## Sb(0001)/TaN-terminated tungsten carbide-type TaN(10−11) interface
r2SCAN+rVV10 results
work of separation: 1.40 J/m²
work of adhesion (at most twice the metal's surface energy): 0.601 J/m²
contact angle: 0 degrees
spacing: 2.54 Å

## P63/mmc Zn(0001) on P63mc BeO(10-10)
r2SCAN+rVV10 results
remark: this method failed a lab check: work of separation
work of separation: 0.703 J/m²

## F-43m SiGe(110) on Fm-3m CaF2(110), fit 2
r2SCAN+rVV10 results
work of separation: 0.603 J/m²
shortest distance across: 1.68 Å
interface dipole: 2.24 eV

## cubic RbCl(110) on cubic CdTe(110), coincidence cell 2
r2SCAN+rVV10 with HSE06 band edges results
valence offset (film less substrate): -3.13 eV
conduction offset (film less substrate): 1.87 eV

## In2Se3-oct on MoSi2N4
HSE06 with r2SCAN's spin-orbit shift results
calculated lower sheet's gap: 2.40 eV
calculated upper sheet's gap: 1.50 eV

## zircon-type HfSiO$_4$(110) on palmierite-type Sr$_3$V$_2$O$_8$(01-12), coincidence cell 2
r2SCAN+rVV10 with HSE06 band edges results
valence offset (film less substrate): -1.32 eV
conduction offset (film less substrate): 0.734 eV

## hexagonal C(0001) deposited on stannite Ag$_2$ZnSnS$_4$(110)
r2SCAN+rVV10 results
remark: this method failed a lab check: work of separation
work of separation: 0.205 J/m²

## Fm-3m SrS(100) on R-3m NaInSe2(01-12), fit 2
r2SCAN+rVV10 results
work of separation: 0.225 J/m²
shortest distance across: 3.19 Å
interface dipole: -0.359 eV

## cubic BaSnO$_3$(100) deposited on cubic CdS(100), coincidence cell 2
r2SCAN+rVV10 results
work of separation: 1.33 J/m²
shortest distance across: 2.32 Å
interface dipole: -0.282 eV

## 4H-SiC/a-Ti$_{0.8}$Nb$_{0.2}$O$_{2.1}$ interface
r2SCAN with hybrid band edges results
remark: a learned potential made the glass; this method failed a lab check: barrier for electrons
electron barrier: -0.322 eV

## ZrTe3 (space group P21/m)
r2SCAN+rVV10 results
density: 6.64 g/cm³
energy above competing phases: -15 meV/atom
cohesive energy: 4.17 eV/atom
states at Fermi level: 0.30 per eV per atom
measured: density 6970 kg/m³, or 6.97 g/cm³

## tetragonal WSi$_2$(001) deposited on tetragonal MgF$_2$(100)
r2SCAN+rVV10 results
shortest distance across: 1.82 Å
interface dipole: 0.0853 eV

## Fd-3m Gd2Sn2O7(110) on F-43m InAs(110)
r2SCAN+rVV10 with HSE06 band edges results
remark: 4f levels left out
valence offset (film less substrate): -2.46 eV
conduction offset (film less substrate): 1.81 eV

## cubic HfO$_2$(110) on rhombohedral CaMgC$_2$O$_6$(10-11)
r2SCAN+rVV10 with HSE06 band edges results
valence offset (film less substrate): 1.77 eV
conduction offset (film less substrate): 0.00808 eV

## Fm-3m Xe(110) on F-43m ScNiSb(110)
r2SCAN+rVV10 with HSE06 band edges results
valence offset (film less substrate): -5.10 eV
conduction offset (film less substrate): 1.50 eV

## P4/mmm MnPt(101) on P42/mnm MgF2(101)
r2SCAN+rVV10 results
shortest distance across: 2.09 Å
interface dipole: 0.530 eV

## cubic KBr(110) deposited on tetragonal AlGaAs$_2$(112) [zincblende (110)]
r2SCAN+rVV10 results
work of separation: 0.304 J/m²
shortest distance across: 2.41 Å
interface dipole: -1.33 eV

## film of AlTl on a-Al$_2$O$_3$
r2SCAN results
remark: a learned potential made the glass; this method failed a lab check: effective work function on HfO₂
effective work function: 3.63 eV

## tetragonal AgGaS$_2$(101) deposited on cubic C(111)
r2SCAN+rVV10 results
shortest distance across: 1.86 Å

## Au/AlGaAs$_2$(110) contact
r2SCAN results
interface energy: 0.598 J/m²

## 1L-CdCl$_2$/1L-HfSe$_2$
HSE06 with r2SCAN's spin-orbit shift results
calculated lower sheet's gap: 1.13 eV
calculated upper sheet's gap: 5.39 eV

## monoclinic As$_2$Te$_3$(201) on cubic SrSe(100)
r2SCAN+rVV10 with HSE06 band edges results
valence offset (film less substrate): 0.164 eV
conduction offset (film less substrate): -2.11 eV

## I4/mmm WSi2(101) on Ibam SiS2(110), fit 3
r2SCAN+rVV10 with HSE06 band edges results
remark: this method failed a lab check: a barrier's change between two metals on one substrate
electron barrier: 1.80 eV
hole barrier: 2.08 eV

## trigonal SiTe$_2$(10-10) deposited on bcc W(111)
r2SCAN+rVV10 results
work of separation: 3.08 J/m²
shortest distance across: 2.48 Å
contact potential: 0.467 eV